Simulation summary

cubic CaF2 (calcium fluoride) (Fm-3m), Na substitutional on Ca (NaCa), charge -1, atom: Ca with 8 F at 2.30 to 2.38 Å, 3.8 Å from the defect; PBEsol ΔSCF on r2SCAN geometries (remark: such values missed their lab check, which had only other elements); ΔBE(Ca 2p) vs. defect-free bulk: -0.54 eV